Simulation summary

The band of the Si-O stretch of O bonded to Mo and Si (mixed with the Si-O stretch of OH bonded to Si; 2 modes per cell) at the reacting site after the step O-H* + (O)2MoCl3* → (O)3MoCl2* + HCl (earlier: MoCl5 binds at O-H and loses Cl as HCl, then the grafted group loses Cl as HCl to another O-H) on amorphous SiO2 with 4.1 OH per nm² (1.5 nm² cell) was studied in rev-vdW-DF2 (remark: one small patch, and a learned potential made the glass; the product may have lower forms), where its mean length of the stretching bonds equals 1.647 Å.